| formula | symmetry | system | method | remark | result |
|---|---|---|---|---|---|
| AlGaSb2 | No. 160 | (11-20) surface, 8.7-Å-thick slab | revPBE+D3(BJ) | doubtful: it includes the strain energy of another functional's geometry | surface energy per unit area 0.84 J m⁻² |
| HLaS | No. 129 | (100) surface, 8.1-Å-thick slab | PBE | - | computed electronic band gap 1.30 eV |